{"formula": "(1 1 0) CaYPt2 surface", "sg": "P4/mmm, No. 123", "case": "film thickness 4.9 Å", "xc": "MS-PBEl", "density of states within about 0.2 eV of the Fermi level [states/eV per atom]": 0.502}